Simulation summary

When gaseous Hf(NMe2)3(NSi2H6) (name: tris(dimethylamido)(disilylamido)hafnium) is calculated with ωB97X-D3(BJ), the net Hirshfeld charge on the Hf atom is 0.72 e, the lowest Hirshfeld group charge among the N(CH3)2 ligands is -0.15 e, the most positive Hirshfeld (stockholder) charge on a coordinated N(CH₃)₂ group is -0.12 e and the Hirshfeld charge on the disilylamido ligand is -0.32 e.